Q: What does DFT (r2SCAN) give for an O atom (bonded to 1 Ga and 3 Zn; 2.87 Å from the defect) at an O vacancy (charge 0; the missing O was bonded to 3 In and 1 Ga; nearest metals Ga at 1.4 Å, In at 1.9 Å, In at 2.2 Å, In at 2.6 Å and Ga at 3.4 Å) in non-crystalline InGaZnO4 (remark: such values missed their lab check; a learned potential made the glass)?
A: The ¹⁷O quadrupole coupling C_Q (eQV_zz/h) is -3.39 MHz and the asymmetry η_Q of the quadrupole coupling tensor is 0.37.